Simulation summary

Sn2OFBr(110) surface [Cmme], 5.1 Å thin film by SevenNet-l3i5 (machine-learned potential) → surface energy 0.09 J/m²
Al3PtRhRu(010) surface [Amm2], 6.2 Å thin film by GGA-PBEsol → work function φ 4.90 eV
ZrYAs(100) surface [P4/nmm], 8.1 Å thin film by AM05 (remark: doubtful: it includes the strain energy of another functional's geometry) → surface energy 1.61 J/m²
ZrNa2F6 [P-31m], neutral zirconium on the sodium site, 27 atoms per supercell by LDA → total spin magnetic moment of the cell 3 μ_B, maximum site-projected spin moment 0.993 μ_B